Computed values

Crystal, Symmetry, Theory, Result
Sr4Cu2Zn3, C2/m, r²SCAN, interband part of Im ε(ω) at a photon energy of 0.5 eV 73; interband part of Im ε(ω) at a photon energy of 0.75 eV 56; interband part of Im ε(ω) at a photon energy of 1 eV 35; interband part of Im ε(ω) at a photon energy of 1.25 eV 22; interband part of Im ε(ω) at a photon energy of 1.5 eV 17; interband part of Im ε(ω) at a photon energy of 2 eV 8.8
SmPtSi, I41md, r²SCAN, interband part of Im ε(ω) at a photon energy of 3 eV 7.2; interband part of Im ε(ω) at a photon energy of 5 eV 9.5
BaZnIn2Al, I-4m2, r²SCAN, interband part of Im ε(ω) at a photon energy of 3 eV 16; interband part of Im ε(ω) at a photon energy of 5 eV 4.7
Sc2ZnGa3, P3m1, r²SCAN, interband part of Im ε(ω) at a photon energy of 0.5 eV 23; interband part of Im ε(ω) at a photon energy of 0.75 eV 17; interband part of Im ε(ω) at a photon energy of 1 eV 26; interband part of Im ε(ω) at a photon energy of 1.25 eV 38; interband part of Im ε(ω) at a photon energy of 1.5 eV 32; interband part of Im ε(ω) at a photon energy of 2 eV 24
Ba3Ir4Ge4, I-43m, r²SCAN, interband part of Im ε(ω) at a photon energy of 3 eV 12; interband part of Im ε(ω) at a photon energy of 5 eV 7.0
Au4Zn, I4/m, r²SCAN, interband part of Im ε(ω) at a photon energy of 0.5 eV 61; interband part of Im ε(ω) at a photon energy of 0.75 eV 20; interband part of Im ε(ω) at a photon energy of 1 eV 10; interband part of Im ε(ω) at a photon energy of 1.25 eV 4.6; interband part of Im ε(ω) at a photon energy of 1.5 eV 2.4; interband part of Im ε(ω) at a photon energy of 2 eV 2.0
Y6Zn5Al, Cmmm, r²SCAN, interband part of Im ε(ω) at a photon energy of 0.5 eV 12; interband part of Im ε(ω) at a photon energy of 0.75 eV 7.8; interband part of Im ε(ω) at a photon energy of 1 eV 10; interband part of Im ε(ω) at a photon energy of 1.25 eV 19; interband part of Im ε(ω) at a photon energy of 1.5 eV 22; interband part of Im ε(ω) at a photon energy of 2 eV 20
CaInSnBi, Pmmm, r2SCAN+rVV10, interband part of Im ε(ω) at a photon energy of 3 eV 8.0; interband part of Im ε(ω) at a photon energy of 5 eV 4.8
CaLa2As3, P-3m1, r2SCAN+rVV10, interband part of Im ε(ω) at a photon energy of 0.5 eV 37; interband part of Im ε(ω) at a photon energy of 0.75 eV 16; interband part of Im ε(ω) at a photon energy of 1 eV 5.8; interband part of Im ε(ω) at a photon energy of 1.25 eV 5.7; interband part of Im ε(ω) at a photon energy of 1.5 eV 5.8; interband part of Im ε(ω) at a photon energy of 2 eV 5.3
Ti5Ge2Sb, I4/mcm, r²SCAN, interband part of Im ε(ω) at a photon energy of 3 eV 12; interband part of Im ε(ω) at a photon energy of 5 eV 9.9
BaRhAuBi2, P21/m, r2SCAN+rVV10, interband part of Im ε(ω) at a photon energy of 0.5 eV 61; interband part of Im ε(ω) at a photon energy of 0.75 eV 32; interband part of Im ε(ω) at a photon energy of 1 eV 24; interband part of Im ε(ω) at a photon energy of 1.25 eV 22; interband part of Im ε(ω) at a photon energy of 1.5 eV 18; interband part of Im ε(ω) at a photon energy of 2 eV 13
Ta3Nb2B6, Cmmm, r²SCAN, interband part of Im ε(ω) at a photon energy of 0.5 eV 78; interband part of Im ε(ω) at a photon energy of 0.75 eV 45; interband part of Im ε(ω) at a photon energy of 1 eV 34; interband part of Im ε(ω) at a photon energy of 1.25 eV 28; interband part of Im ε(ω) at a photon energy of 1.5 eV 24; interband part of Im ε(ω) at a photon energy of 2 eV 19
PrTi2Al20, Fd-3m, r²SCAN, interband part of Im ε(ω) at a photon energy of 3 eV 17; interband part of Im ε(ω) at a photon energy of 5 eV 7.8
Ta6Rh5Pt, Immm, r²SCAN, interband part of Im ε(ω) at a photon energy of 0.5 eV 40; interband part of Im ε(ω) at a photon energy of 0.75 eV 24; interband part of Im ε(ω) at a photon energy of 1 eV 19; interband part of Im ε(ω) at a photon energy of 1.25 eV 18; interband part of Im ε(ω) at a photon energy of 1.5 eV 17; interband part of Im ε(ω) at a photon energy of 2 eV 28
ScRhP, P-62m, r²SCAN, interband part of Im ε(ω) at a photon energy of 3 eV 17; interband part of Im ε(ω) at a photon energy of 5 eV 8.7
ordered Sr0.5Ca2.5Mg2, P4/mmm, r²SCAN, interband part of Im ε(ω) at a photon energy of 0.5 eV 39; interband part of Im ε(ω) at a photon energy of 0.75 eV 13; interband part of Im ε(ω) at a photon energy of 1 eV 9.0; interband part of Im ε(ω) at a photon energy of 1.25 eV 12; interband part of Im ε(ω) at a photon energy of 1.5 eV 9.7; interband part of Im ε(ω) at a photon energy of 2 eV 7.3
Sr3Ag4In2, C2/m, r²SCAN, interband part of Im ε(ω) at a photon energy of 0.5 eV 79; interband part of Im ε(ω) at a photon energy of 0.75 eV 50; interband part of Im ε(ω) at a photon energy of 1 eV 34; interband part of Im ε(ω) at a photon energy of 1.25 eV 24; interband part of Im ε(ω) at a photon energy of 1.5 eV 20; interband part of Im ε(ω) at a photon energy of 2 eV 15
MgPd4Sn3, I4/mmm, r²SCAN, interband part of Im ε(ω) at a photon energy of 3 eV 9.3; interband part of Im ε(ω) at a photon energy of 5 eV 9.5
Ca2Pd4Sn3, Cmce, r²SCAN, interband part of Im ε(ω) at a photon energy of 0.5 eV 88; interband part of Im ε(ω) at a photon energy of 0.75 eV 62; interband part of Im ε(ω) at a photon energy of 1 eV 39; interband part of Im ε(ω) at a photon energy of 1.25 eV 26; interband part of Im ε(ω) at a photon energy of 1.5 eV 18; interband part of Im ε(ω) at a photon energy of 2 eV 9.7
HfRuPtZn, F-43m, r²SCAN, interband part of Im ε(ω) at a photon energy of 3 eV 16; interband part of Im ε(ω) at a photon energy of 5 eV 14
Y2Pt7Al12, P-6, r²SCAN, interband part of Im ε(ω) at a photon energy of 0.5 eV 47; interband part of Im ε(ω) at a photon energy of 0.75 eV 60; interband part of Im ε(ω) at a photon energy of 1 eV 49; interband part of Im ε(ω) at a photon energy of 1.25 eV 32; interband part of Im ε(ω) at a photon energy of 1.5 eV 24; interband part of Im ε(ω) at a photon energy of 2 eV 18
LiMgAuSn, F-43m, r²SCAN, interband part of Im ε(ω) at a photon energy of 3 eV 28; interband part of Im ε(ω) at a photon energy of 5 eV 3.9
Sc4PdZn2Ga, R-3m, r²SCAN, interband part of Im ε(ω) at a photon energy of 0.5 eV 73; interband part of Im ε(ω) at a photon energy of 0.75 eV 27; interband part of Im ε(ω) at a photon energy of 1 eV 16; interband part of Im ε(ω) at a photon energy of 1.25 eV 14; interband part of Im ε(ω) at a photon energy of 1.5 eV 14; interband part of Im ε(ω) at a photon energy of 2 eV 15
Th2Ag, I4/mcm, r²SCAN, interband part of Im ε(ω) at a photon energy of 0.5 eV 135; interband part of Im ε(ω) at a photon energy of 0.75 eV 83; interband part of Im ε(ω) at a photon energy of 1 eV 70; interband part of Im ε(ω) at a photon energy of 1.25 eV 53; interband part of Im ε(ω) at a photon energy of 1.5 eV 41; interband part of Im ε(ω) at a photon energy of 2 eV 26
Mg4Pt5Cu, P4/mmm, r²SCAN, interband part of Im ε(ω) at a photon energy of 0.5 eV 16; interband part of Im ε(ω) at a photon energy of 0.75 eV 20; interband part of Im ε(ω) at a photon energy of 1 eV 22; interband part of Im ε(ω) at a photon energy of 1.25 eV 23; interband part of Im ε(ω) at a photon energy of 1.5 eV 22; interband part of Im ε(ω) at a photon energy of 2 eV 18
Rb3Ag2MgBr9, P-3m1, r2SCAN+rVV10, interband part of Im ε(ω) at a photon energy of 3 eV 0.04; interband part of Im ε(ω) at a photon energy of 5 eV 0.61
La3Mg2Co, Cmmm, r²SCAN, interband part of Im ε(ω) at a photon energy of 3 eV 10; interband part of Im ε(ω) at a photon energy of 5 eV 3.4
ScPtSi3, P2/m, r²SCAN, interband part of Im ε(ω) at a photon energy of 0.5 eV 43; interband part of Im ε(ω) at a photon energy of 0.75 eV 37; interband part of Im ε(ω) at a photon energy of 1 eV 29; interband part of Im ε(ω) at a photon energy of 1.25 eV 21; interband part of Im ε(ω) at a photon energy of 1.5 eV 18; interband part of Im ε(ω) at a photon energy of 2 eV 18
Ni3Co3Te8, R-3m, r²SCAN, interband part of Im ε(ω) at a photon energy of 0.5 eV 45; interband part of Im ε(ω) at a photon energy of 0.75 eV 47; interband part of Im ε(ω) at a photon energy of 1 eV 29; interband part of Im ε(ω) at a photon energy of 1.25 eV 22; interband part of Im ε(ω) at a photon energy of 1.5 eV 23; interband part of Im ε(ω) at a photon energy of 2 eV 19
Ba2Ag6Zn3, P-62m, r²SCAN, interband part of Im ε(ω) at a photon energy of 0.5 eV 76; interband part of Im ε(ω) at a photon energy of 0.75 eV 38; interband part of Im ε(ω) at a photon energy of 1 eV 29; interband part of Im ε(ω) at a photon energy of 1.25 eV 26; interband part of Im ε(ω) at a photon energy of 1.5 eV 22; interband part of Im ε(ω) at a photon energy of 2 eV 17
Mg3Pd4Cu, R-3m, r²SCAN, interband part of Im ε(ω) at a photon energy of 0.5 eV 84; interband part of Im ε(ω) at a photon energy of 0.75 eV 38; interband part of Im ε(ω) at a photon energy of 1 eV 22; interband part of Im ε(ω) at a photon energy of 1.25 eV 13; interband part of Im ε(ω) at a photon energy of 1.5 eV 14; interband part of Im ε(ω) at a photon energy of 2 eV 13
Sc2Mg2AgAu2Zn, P-4m2, r²SCAN, interband part of Im ε(ω) at a photon energy of 3 eV 9.3; interband part of Im ε(ω) at a photon energy of 5 eV 8.0